Computed values

* beta-Cu2HgI4, +1.5% uniaxial strain parallel to [001]: DFT-r2SCAN lowest zone-centre optic mode frequency (negative when imaginary) 36.49 cm^-1